Computed values

With PET-OMat-S (machine-learned potential), we obtain for the (111) Tl$_{3}$Ho surface (Pm$\bar{3}$m) (5.4 Å thick film) a surface energy of 0.54 J/m².
With EAM (force field), we obtain for the (110) Al$_{3}$Ag surface (P4/nmm) (10.2 Å thick film) a surface energy of 0.97 J/m².
With PET-OMAD-S (machine-learned potential), we obtain for the (110) CuPt$_{3}$ surface (P4/mmm) (3.9 Å thick film) a surface energy of 2.15 J/m².
With HISS, we obtain for the (100) Ga$_{3}$CuIr$_{4}$ surface (I4/mmm) (10.6 Å thick film) (remark: doubtful: it includes the strain energy of another functional's geometry) a surface energy of 2.18 J/m².